Formula	Space group	Case	Functional	Remark	Result
reaction NiO(iPr-dad)* → Ni(iPr-dad)* + O* on Ni(111)	-	iPr-dad: 1,4-diisopropyl-1,4-diazabutadiene	r2SCAN+rVV10//rev-vdW-DF2	the same calculation in rev-vdW-DF2 missed its lab check; its magnetic state may differ from rev-vdW-DF2's; the saddle has no imaginary mode on a rigid slab; the top lies below the separated reactants or products	transition-state energy relative to the adsorbed reactant 0.36 eV
a-In–Ga–Zn–O with cation ratio In:Ga:Zn = 1:3:6	-	O atom (bonded to 2 Ga and 2 Zn; 3.86 Å from the defect) at an O vacancy holding two H (charge 0; as two H on metals; the missing O was bonded to 3 In and 1 Zn; nearest metals Zn at 2.3 Å, In at 2.3 Å, In at 2.4 Å, In at 2.5 Å and In at 3.0 Å)	r²SCAN	not checked against measurements; a learned potential made the glass; with the core hole its sign may differ	O 1s XPS binding energy shift (initial-state approximation) referenced to the mean of all O sites in the defect-free film 0.83 eV; O 1s binding energy shift without final-state effects, relative to the same atom in the absence of the defect -0.01 eV
amorphous In-Ga oxide (In:Ga = 1:5)	-	Ga atom (bonded to 4 O; 3.33 Å from the defect) at interstitial H (charge -1; as a hydroxyl; nearest metals In at 2.5 Å, Ga at 2.6 Å, Ga at 2.6 Å, In at 3.0 Å and Ga at 3.2 Å)	LAK on r2SCAN geometries	such values missed their lab check; a learned potential made the glass; metals trap two of the electrons, and in HSE06 such forms are almost never as stable as charge +1	⁷¹Ga C_Q -20.3 MHz
gaseous AsH2(tBu)	-	name: (tert-butyl)arsine	binary-encounter-Bethe (BEB) theory on G0W0 levels//ωB97X-D3(BJ)	not checked against measurements	electron impact energy at maximum σ_ion 68 eV
HfZrO4	P-1	Sc on Zr's site, an ordered alloy, with the pure elements as reservoirs	rev-vdW-DF2 with HSE06 band edges	not checked against measurements	ΔH_f (E_F = E_VBM + E_g/2) 0.69 eV; energetically most favorable charge state, Fermi level halfway between VBM and CBM -1 e
fluorinated wurtzite ZnO(10-10), with 11.9 F per nm²	-	ligand transfer F* + Htfac → tfac* + HF (tfac = trifluoroacetylacetonate), which hands tfac to a top Zn atom (originally bonded to 4 F and 1 O), 1.34 nm² cell	r2SCAN+rVV10	the surface is metastable, as it has a lower form	Bader charge of the reacting F at the TS -0.76 e; Bader charge of the reacting H at the TS 0.68 e
(0001) surface of ruthenium with every fcc hollow occupied by one hydrogen atom	-	Ga atom (bonded to 3 Cl, and to Ru of the surface) of intact adsorbed GaCl3, surface coverage 0.99 nm⁻²	r2SCAN on r2SCAN+rVV10 geometries	-	initial-state Bader charge of Ga (no core hole) 1.45 e; net Bader charge of the core-ionized gallium atom, core-hole charge included 1.50 e; increase in the adsorbate's Bader electron population with the core hole (an overestimate of the charge transfer) 0.79
N replacing O, plus added H, near the interface of an amorphous HfO₂ layer on amorphous In₂O₃	-	5.5 Å from interface 1 on the amorphous In₂O₃ side	TASK	one site in one model; a metastable level in HSE06; the glass itself may hold the carrier; the passivant doesn't stay bonded at the defect; includes a wider rearrangement of the stack; an unsure charge correction; the same calculation in HSE06 missed its lab check	(+4/+2) charge transition level above the VBM of amorphous In₂O₃ 1.80 eV
reactant complex of the gas-phase protolysis Ru(acac)2(CO)2 + N2H4 → Ru(NH2NH)(acac)(CO)2 + Hacac	-	singlet; Hacac: acetylacetone (enol), acac: acetylacetonate	ωB97M-V//ωB97X-D3(BJ)	not checked against measurements	enthalpy relative to the separated reactants at 298 K -29.5 kJ mol⁻¹
amorphous Ga-Zn oxide (Ga:Zn = 5:1)	-	O atom (neighbours Ga at 1.86 Å (which has 4 O), Ga at 1.89 Å (4 O), Zn at 1.99 Å (4 O); 2.47 Å from the defect) at an O vacancy (charge +2; the missing O was bonded to 2 Ga and 1 Zn; nearest metals Zn at 2.1 Å, Ga at 2.4 Å, Ga at 2.6 Å, Ga at 2.9 Å and Ga at 3.2 Å)	r2SCAN with a full core hole	such values missed their lab check; a learned potential made the glass	O K-edge XAS onset shift vs. the same atom in the defect-free structure 0.06 eV; defect-induced shift of the same atom's O K-edge absorption centroid -0.37 eV
amorphous In-Ga-O with In:Ga = 2:1	-	In atom (bonded to 6 O; 3.77 Å from the defect) at an O vacancy (charge +2; the missing O was bonded to 1 In and 2 Ga; nearest metals Ga at 2.1 Å, Ga at 2.2 Å, In at 2.3 Å, Ga at 3.2 Å and In at 3.5 Å)	r²SCAN	not checked against measurements; a learned potential made the glass; without the cell's charged background, about 0.2 eV higher per unit of positive charge; with the core hole its sign may differ	In 1s XPS binding energy shift (initial-state approximation) referenced to the mean of all In sites in the defect-free film 0.07 eV; In 1s binding energy shift without final-state effects, relative to the same atom in the absence of the defect 0.36 eV
Cu3Al	Pmmn	free-standing 0.89 nm thick (001) film, with the a axis shorter than b, 8 atomic layers, both faces Al/Cu-terminated and cut 0.77 Å above the next Cu layer, 300 K, current along [100]	RPBE on rescaled r2SCAN geometries	not checked against measurements	width-normalized ballistic conductance at ΔE_F = -0.2 eV 10.2 G₀/nm; width-normalized ballistic conductance at ΔE_F = -0.1 eV 9.67 G₀/nm; width-normalized ballistic conductance at ΔE_F = +0.1 eV 8.94 G₀/nm; width-normalized ballistic conductance at ΔE_F = +0.2 eV 8.92 G₀/nm
wurtzite GaN	P63mc	F on N's site next to Ge on Ga's site, net spin 0 μB at charge +3 and 1 μB at charge +2	r²SCAN	one charge is never the lowest (negative U); the pair isn't bound at some charges; one vibration describes it poorly; from an extrapolated curve; such values missed their lab check	Huang–Rhys factor in charge state +2, starting from the geometry of charge state +3 46
NbSi₂	P6₂22, no. 180	solute V atoms, chemical potentials bounded by the elemental phases or spontaneous vacancy formation, competing compounds not considered	optB86b-vdW on r2SCAN geometries	not checked against measurements	Q_int (equilibrium, Nb-rich, from the most stable site) 3.86 eV; Q_int (equilibrium, Si-rich, from the most stable site) 5.45 eV
reaction 3 MoF5(g) + 6 SiH3CH3(g) → Mo3Si(s) + 5 SiF3CH3(g) + 9 H2(g) + CH3(g)	-	-	RPBE//rev-vdW-DF2	this method missed its lab check, putting depositions too far uphill	reaction energy from total electronic energies -15.68 eV; free energy of reaction, ΔG_r, at 200 °C and a partial pressure of 1 bar for each gas -18.28 eV; free energy of reaction, ΔG_r, at 300 °C and a partial pressure of 1 bar for each gas -18.76 eV; free energy of reaction, ΔG_r, at 400 °C and a partial pressure of 1 bar for each gas -19.26 eV
BN	F-43m	interstitial Sn, in the lowest form on its migration path	r²SCAN	a rival form or path lies close; not checked against measurements	lowest principal value of the defect elastic dipole, q = +2, Fermi energy at the valence-band maximum (expansion positive) 52.3 eV; intermediate principal value of the force dipole tensor (elastic dipole, positive for dilation of the crystal) in the +2 charge state, E_F at the valence band top 58.1 eV; largest principal value of the elastic dipole tensor in charge state +2 with the Fermi level at the VBM (positive for lattice expansion) 88.6 eV
dissociation of adsorbed MoO₂F₂ into adsorbed MoO₂F and F on CO-precovered Mo(110) (10.7 CO per nm²)	-	1.12 nm² of surface per periodic cell	rev-vdW-DF2	this method missed its lab check on clean surfaces' barriers; the barrier may be too high, as the path starts above the reactants' lowest state; the layer rearranges into a higher form than its reference, and a lower one may exist	transition-state energy relative to the adsorbed reactant 1.42 eV; change in transition-state energy from the clean surface, with both energies relative to the gas 2.59 eV
tetragonal rutile SnO₂	-	Al_Sn-Nb_Sn associate, charge +1, spin 1/2, about Cs symmetry, nucleus: Al with 6 O at 1.90 to 2.17 Å, part of the defect, 2.03 Å from the atom with the most spin	HSE	the isotropic part lacks core polarization	²⁷Al isotropic hyperfine coupling constant -17.0 MHz; ²⁷Al dipolar hyperfine coupling b (A_∥ = a_iso + 2b) 0.99 MHz
clean InP(111)A-2×2	-	reaction Zn(CH3)2(g) → ZnCH3* + CH3* (dissociative adsorption; ZnCH3 goes to the P atom and CH3 to the In atom) at two bonded surface atoms (bare In and bare P), 1.80 nm² cell	r2SCAN+rVV10	-	d_Zn-P (new bond, final state) 2.40 Å; d_C-In (new bond, final state) 2.18 Å
clean Si(001)-2x1 with its in-plane lattice constant changed by +3.0%	-	reaction S (adatom) + Si (top layer) → S (top layer) + Si (adatom) (incorporation of an adatom), cell cross-section 2.51 nm² parallel to the surface	r2SCAN+rVV10	not checked against measurements; a bare dimer is flat rather than buckled in some state; on this stretched face a flat dimer may be lower	ΔE of incorporation (negative = energetically favorable) 0.85 eV
a-In–Ga–Zn–O with cation ratio In:Ga:Zn = 2:3:1	-	O atom (bonded to 1 In and 2 Ga; 2.99 Å from the defect) at interstitial H (charge -1; as H on metal; nearest metals Ga at 1.7 Å, Zn at 1.7 Å, Ga at 2.5 Å, In at 3.5 Å and In at 3.6 Å)	r²SCAN	such values missed their lab check; a learned potential made the glass; usually not the lowest form at this charge; includes a lasting rearrangement of the glass; the sign means little, as η is near 1	nuclear quadrupole coupling constant C_Q of ¹⁷O 4.28 MHz; EFG asymmetry parameter η 0.93
uncovered (111) face of copper	-	C atom (in C11H10Co2O5; bonded to O and Co, and to Cu of the surface; C-O 1.16 Å, C-Co 1.76 Å, C-surface Cu 2.19 Å; one of 2 alike) of the adsorbed product of the step CCTBA → CO* + C11H10Co2O5* (CCTBA dissociates at its Co-C bond), surface coverage 1.14 nm⁻²	PBEsol ΔSCF on r2SCAN+rVV10 geometries	its lab check passed, but had no case like this; the product may have lower forms	C 1s core-level binding energy relative to E_F (calibrated against one experimental peak) 286.01 eV
CH₃CH₂OH on MeCp-covered Rh(111) (MeCp coverage 1.9 nm⁻²)	-	1.57 nm² of surface per periodic cell	RPBE//rev-vdW-DF2	the same calculation in rev-vdW-DF2 missed its lab check on clean surfaces; the clean surface's cell may differ in width; it binds differently on the clean surface	adsorption energy penalty vs. the clean surface (positive = weaker binding) 0.25 eV
second transition state in the aqueous cleavage of the Si-C bond of SiF3-CH2OH (a cluster model of a low-k film, as made or after a plasma) by OH⁻	-	3 further explicit waters, etchant at 1 mol/L, associative path; at this point: Si-O forms, Si-C breaks and H transfer	B3LYP-D4/C-PCM	-	interatomic distance r(Si-C) for the bond to the departing group 2.265 Å; imaginary frequency (absolute value) 1497 cm⁻¹; incipient Si–O bond length 1.854 Å; angle between the forming bond and the leaving-group bond 77 degrees
reaction chd* → cyclo[CH2CHCHCHCHCH]* + H* on Si/Ti-terminated C54-TiSi2(131) (axes a < b < c)	-	chd: 1,3-cyclohexadiene	optB88-vdW//rev-vdW-DF2	not checked against measurements	reaction energy for separately adsorbed reactants and products 0.14 eV
monolayer ZrSSe on monolayer ZrSe₂, S-Zr-Se from the bottom, in AbC CbA stacking	-	anion positions in capital letters, lowest plane first, strained to remove the lattice mismatch	optB86b-vdW	not checked against measurements; sensitive to the choice of valence shells	E − E(AbC AcB) 63.10 meV per unit cell; interlayer distance between facing atomic planes 3.509 Å
hydroxylated β-Ga2O3(010), with 5.8 terminal OH and 5.8 bridging OH per nm²	-	surface Ga atom (bonded to 5 O, and to O of the adsorbate; 1.7 Å below the adsorbate-free surface's top heavy atom) beside the adsorbed product of the step O-Sn(NMe2)3* + H2O → O-Sn(NMe2)2(OH)* + HNMe2 (earlier: Sn(NMe2)4 binds at O-H and loses NMe2 as HNMe2), coverage 0.73 per nm²	HSE06 ΔSCF on r2SCAN+rVV10 geometries	its lab check passed, but had no case like this; its calibration, in a metal, may not carry over; the product may have lower forms	Ga 2p3/2 binding energy (referenced to the vacuum level of the adsorbate-free surface, calibrated to one measured line) 1122.56 eV
molybdenite (MoS₂)	P6₃/mmc, no. 194	F_S-Re_Mo associate, 2H phase, at the experimental lattice parameters, q = 0	r²SCAN	such values missed their lab check, which had only other elements	S 2p XPS binding energy shift from the pristine host (initial-state approximation, one atom 2.3 Å away from the defect center) 0.17 eV; Mo 3d binding-energy shift from the defect-free crystal in the initial-state approximation (average of 2 atoms 2.3 Å from the defect center) 0.28 eV; S 2p binding-energy shift from the defect-free crystal in the initial-state approximation (average of 2 atoms 2.6 Å from the defect center) 0.10 eV; S 2p XPS binding energy shift from the pristine host (initial-state approximation, one atom 3.3 Å away from the defect center) -0.04 eV; Mo 3d binding-energy shift from the defect-free crystal in the initial-state approximation (average of 2 atoms 3.4 Å from the defect center) 0.01 eV; S 2p binding-energy shift from the defect-free crystal in the initial-state approximation (average of 2 atoms 3.5 Å from the defect center) 0.08 eV
N₂* → 2 N* on NH-precovered Ir(111) (7.8 NH/nm²)	-	1.03 nm² of surface per periodic cell	rev-vdW-DF2	this method missed its lab check on clean surfaces' barriers; the layer has a lower arrangement that the search missed; the layer rearranges into a higher form than its reference, and a lower one may exist	activation barrier for the back reaction starting from separately adsorbed products 1.88 eV; TS energy vs. gas-phase reactant 3.07 eV; change in transition-state energy from the clean surface, with both energies relative to the gas 1.25 eV
atomic Na on a single PtS₂ sheet (1T polytype, isolated adatom)	-	-	transition-state theory on HSE06//r2SCAN+rVV10 with r2SCAN+rVV10's prefactor	the same calculation in r2SCAN+rVV10 missed its lab check on barriers; the program warned about an electronic state; may depend on the cell and k-mesh	rate constant k_hop(25 °C) per path, easiest direction 7.5e+10 s⁻¹
bare Al(111)	-	C atom (in CH2; bonded to 2 H, and to 2 Al of the surface) of the adsorbed product of the step Me* → CH2* + H* (earlier: Me is adsorbed alone), coverage 0.91 per nm²	PBEsol ΔSCF on r2SCAN+rVV10 geometries	its lab check passed, but had no case like this; the product may have lower forms	C 1s core-level binding energy relative to E_F (calibrated against one experimental peak) 282.73 eV
amorphous In-Ga-Zn oxide (In:Ga:Zn = 3:1:1)	-	In atom (neighbours O at 2.12, 2.17, 2.19, 2.21 and 2.40 Å; H at 1.91 Å; nearest metal In at 3.12 Å; 1.91 Å from the defect) at an O vacancy holding two H (charge 0; as two H on metals; the missing O was bonded to 3 In and 1 Zn; nearest metals In at 2.1 Å, In at 2.1 Å, Zn at 2.3 Å, In at 2.5 Å and Zn at 2.9 Å)	LAK on r2SCAN geometries	such values missed their lab check, which had only other elements; a learned potential made the glass	¹¹⁵In nuclear quadrupole coupling constant (C_Q) 124 MHz; EFG asymmetry parameter η 0.78